We ran optB88-vdW on WMo2C3 (space group P-6m2) (-1% uniaxial strain parallel to [1-100]) and found that its density of states within about 0.2 eV of the Fermi energy is 0.198 states/eV per atom.